Calculated properties

| crystal | space group | system | theory | density of electronic states g(E) within roughly 0.4 eV on either side of the Fermi level [states/eV per atom] |
|---|---|---|---|---|
| Al1 Cu1 | P4/mmm | - | DFT (PBE) | 0.321 |
| TaVN | P4/nmm | neutral V-on-Ta antisite, 24-atom cell | DFT (PBEsol) | 0.521 |